4H-silicon carbide, v(Si)–v(C), 4H polytype, charge 0, spin 1, on the hexagonal site of Si and the quasi-cubic site of C, about Cs symmetry; DD-PBE0 on HSE06 geometries (remark: such values missed their lab check; the ground state is unsure; not corrected for spin contamination; values under 150 MHz may be the supercell's); DSS 1787 MHz; absolute value of the rhombic ZFS parameter E (spin-spin part) 56 MHz